First-principles data

Crystal & Space group & Theory & Result \\
\hline
C10H18O4Sn2 & P-1 & r2SCAN+rVV10 & hydrostatic pressure coefficient of the energy gap -63.9 meV/GPa; calculated V(dE_g/dV) 0.74 eV; calculated direct-gap volume deformation potential a$_V$ 0.74 eV; bulk modulus 11.6 GPa \\
Ni$_2$Mn$_3$Sb(PO$_4$)$_6$ & P1 & r2SCAN+U shifted to the HSE06 gap & index of refraction at 589 nm for light polarized 44° from the c-axis 1.79; index of refraction at 589 nm along a principal axis tilted 30° from a 1.82; 589 nm refractive index along an indicatrix axis inclined at 4° to b 1.85 \\